Simulation summary

Crystal, Space group, measured, Method, Result
Chevrel-phase NaMo6Se8, -, -, DFT (r2SCAN), density 6.36 g/cm³; energy above competing phases 20 meV/atom; cohesive energy 4.38 eV/atom; states at Fermi level 0.58 per eV per atom
cubic AuSn2, Pa-3, -, DFT (r2SCAN), net magnetic moment 0.0 μB per atom
monoclinic K2MoO4, C2/m, -, DFT (r2SCAN), shear modulus 11 GPa; Young's modulus 29 GPa
delta′-NbN, P6_3/mmc, "NbN (fcc, Fm-3m): linear thermal expansion coefficient 10.1 10⁻⁶/K", DFT (r2SCAN), "mean linear thermal expansion at 300 K in the full quasi-harmonic approximation by r2SCAN 5.0 10⁻⁶/K; share of the positive part of the expansion at 300 K that modes with a negative Grüneisen parameter cancel, by r2SCAN 0.0 %"
monoclinic Rb3InS3, C2/m, -, r2SCAN+rVV10, energy given off on taking up O2 5.21 eV per molecule; mass that the first step takes up as O2 13.7 %
orthorhombic NaAgO2, Cmcm, -, r2SCAN+rVV10, formation energy -0.8 eV per atom
MnSe2O7, R-3, -, r2SCAN+U, density 3.28 g/cm³
monoclinic CuIn3As2Se2, Pm, -, hybrid DFT (HSE06), calculated band gap 0.4 eV
hexagonal U3Pt2AuGa3, P-62m, -, DFT (r2SCAN), volume 20 Å³ per atom
monoclinic Pb3(PF6)F5, C2/m, -, r2SCAN+rVV10, calculated band gap 4.8 eV
RbFe(CO3)2, R-3m, -, hybrid DFT (HSE06), calculated band gap 2.9 eV
hexagonal Li2Yb3MgSn3, P-6m2, -, DFT (r2SCAN), shear modulus 35.1 GPa; Young's modulus 83.3 GPa